First-principles data

O-site vacancy in an amorphous InGaZnO4 model cooled at 3 K/ps (168-atom sample no. 8, Fermi level at the conduction band minimum, against ½O2) was studied in r²SCAN (remark: a learned potential made the glass; not checked against measurements), where its formation energy at the most stable site (charge 0) equals 2.83 eV.